At the LAK on r²SCAN geometries level, an H atom (neighbours Ga at 1.54 Å (which has 3 O); nearest O at 2.28 and 2.49 Å) at an O vacancy with one H 2.0 Å away (charge -1; as H on metal; the missing O was bonded to 3 Ga; the metals nearest to the vacant site are Ga at 1.2 Å, Ga at 1.5 Å, Ga at 2.9 Å, Ga at 3.3 Å and Ga at 3.5 Å) in a-Ga-Zn-O (cation ratio Ga:Zn = 5:1) (remark: such values missed their lab check, which had only other elements; a learned potential made the glass; metals trap two of the electrons; includes a lasting rearrangement of the glass) shows a NQCC C_Q for ²H of 0.082 MHz and an asymmetry parameter of the nuclear quadrupole interaction of 0.22.
According to ωB97M-V/SMD//B3LYP-D4, the aqueous cleavage of the Si-O bond of Si(OH)3-OAs(OH)2 (a cluster model of arsenic-doped oxide) by HF2⁻ with NH4⁺ (3 further explicit waters, etchant at 1 mol/L, its parts already together, associative path) (remark: this method missed its lab check) has a reactant-complex free energy at 25 °C, referenced to the free reactants of 22.1 kJ mol⁻¹, a ΔG of TS1 for Si-F bond formation at 25 °C with respect to the separate reactants of 45.4 kJ mol⁻¹, a free energy of intermediate 1 (adduct) at 25 °C with respect to the separated reactants of 25.6 kJ mol⁻¹, a ΔG(separated reactants → TS2) at 25 °C (H transfer) of 39.8 kJ mol⁻¹, a Gibbs free energy change from the separated reactants to the second intermediate, an adduct, at 25 °C of 37.2 kJ mol⁻¹ and a G_rel of the product complex (25 °C, reference: infinitely separated reactants) of 0.7 kJ mol⁻¹.
At the r2SCAN level, a dangling bond of O3≡Si• type near the SiO2/Si0.75Ge0.25(110) interface (Si0.75Ge0.25 strained to Si) (4.3 Å into the amorphous SiO2 from interface 2, total charge 0, reaction: Si-F + H2O → Si-OH + HF) (remark: one path at one site in one model; not checked against measurements) shows an activation energy of the forward reaction of 1.29 eV, a backward barrier of 0.74 eV and a reaction energy ΔE_r (E_FS − E_IS) of 0.55 eV.
At the PBE0-D3(BJ)/SMD//B3LYP-D4 level, H3O⁺-assisted B–O bond scission by aqueous HF in the B(OH)2–OSi(OH)3 cluster model of borosilicate glass (microsolvated with 3 more H2O, 1 mol/L etchant, pre-formed etchant complex, another alternative beyond the first, associative) (remark: this method missed its lab check) shows an effective activation Gibbs energy at 25 °C (maximum rise above the lowest preceding minimum, reactants included) of 46.9 kJ mol⁻¹.
According to DD-PBE0 on HSE06 geometries, a zinc atom occupying an aluminum lattice site complexed with a germanium atom occupying an aluminum lattice site (Zn_Al–Ge_Al) in wurtzite AlN (charge state +1, total spin 1/2, approximate point group C1) has a sum of Al atomic spin populations of 0.00 electrons, a sum of Ge atomic spin populations of 0.00 electrons, a sum of N atomic spin populations of 0.95 electrons and a sum of Zn atomic spin populations of 0.05 electrons.
At the LC-ωPBE-D3(BJ)/SMD//B3LYP-D4 level, the aqueous cleavage of the Si-N bond of Si(NH2)2(OH)-NHSiH3 (a cluster model of silicon nitride) by acid hydrolysis with H3O⁺ (2 further explicit waters, etchant at 1 mol/L, associative path) (remark: this method missed its lab check; probably overstates the barrier, as another protonated group would leave first; ωB97M-V's Si-N barriers are far below those from measured etch rates) shows an effective activation Gibbs energy at 25 °C (maximum rise above the lowest preceding minimum, reactants included) of 54.2 kJ mol⁻¹ and a log10 k (Eyring, per bond, k in s⁻¹, 25 °C, 1 M etchant) of 3.3.
At the HSE06 ΔSCF on r²SCAN geometries level, a Ga atom (neighbours O at 1.91, 1.94, 2.01 and 2.11 Å; H at 1.60 Å; nearest metal Ga at 3.11 Å; 1.6 Å from the defect) at interstitial H (charge -1; as H on metal; nearest metals Ga at 1.6 Å, Ga at 2.9 Å, In at 2.9 Å, In at 3.0 Å and Ga at 3.2 Å) in amorphous In-Ga oxide (In:Ga = 3:1) (remark: not checked against measurements; a learned potential made the glass; usually not the lowest form at this charge; without the cell's charged background, about 0.2 eV higher per unit of positive charge) shows a Ga 2p chemical shift in binding energy, referenced to the average of all Ga sites in the defect-free film of -0.59 eV.
According to PBEsol on r²SCAN geometries, the recoil ejection of H from the surface of HF-treated Si(111) (starting termination of one H per top Si, uptake of 0.9 HF per nm²) (outward normal impulse on the hydrogen atom, bound to 1 surface silicon atom and recessed 0.69 Å from the highest atom, 1.15 nm² simulation cell at 0 K) (remark: the same calculation in r2SCAN missed its lab check on differences between elements' cohesive energies) has a frozen-geometry removal energy E_rem of neutral H of 3.48 eV.
According to r²SCAN+rVV10, the reaction O-H* + O-SnMe3* → (O)2SnMe2* + CH4 (later ligand exchange; following O-H* + SnMe4 → O-SnMe3* + CH4; the grafted Sn is bonded to one O of the surface) on amorphous SiO2 surface with 4.1 OH groups per square nanometer (computational cell spanning 1.45 nm^2) (remark: one patch of a glass that a learned potential made; charges from the smooth valence density) has a Bader charge on the reacting O atom in the transition state of -1.47 e, a Bader charge on the reacting H atom in the transition state of 0.53 e, a Bader charge on the reacting Sn atom in the transition state of 1.89 e and a Bader charge on the reacting C atom in the transition state of -0.43 e.
At the one-shot HSE06 on r²SCAN+rVV10 orbitals and geometries level, a T-phase (P42/nmc) HfO2 (101) film with 6 layers of metal ions and vacuum on both sides (indexed on a 3.6 × 3.6 × 5.2 Å cell, with 2 H2O taken up on each face, doped with 1 Al for Hf and 1 interstitial H per 45 Å² cell, dopants in the second cation layer at the face with the lower vacuum level before doping) (remark: not checked against measurements; the doped film is only metastable) shows an Al solution energy with α-Al2O3 and H2O as reactants and monoclinic HfO2 as product of 0.465 eV per Al.
At the rev-vdW-DF2 level, the reaction CuH* + H* → Cu* + H2* on Al/Cu-terminated θ-CuAl2(101) (remark: this method missed its lab check; the saddle is only one stage's, and another may be higher; DFT didn't follow the whole path) shows an E_TS − E_IS, with the reactants adsorbed separately as the initial state of 1.02 eV.
At the PBEsol on HSE06 geometries level, a manganese atom occupying a gallium lattice site complexed with a calcium atom occupying a gallium lattice site (Mn_Ga–Ca_Ga) in α-GaN (charge -1, spin 2, about Cs symmetry, nucleus: Ga with 4 N at 1.92 to 1.96 Å, 3.21 Å from the atom with the most spin, mean of 2 alike) (remark: the isotropic part lacks core polarization) shows a gallium-69 contact hyperfine constant of 19.4 MHz and a b(⁶⁹Ga) (axial hf term, A∥ = a + 2b) of 1.11 MHz.